Computed values

ωB97M-V/SMD//B3LYP-D4 with no outer waters predicts that the [Hf(C₃H₂O₄)₂(OH)₂]²⁻ anion in water (octahedral, singlet, ligand bound by 4 carboxyl O; ligand, in any protonation state: malonate) has a lowest Wiberg bond order from Hf to the ligand's carboxyl O of 0.45, a highest Wiberg bond order from Hf to the ligand's carboxyl O of 0.52 and a Wiberg bond order from Hf to hydroxide of 0.83.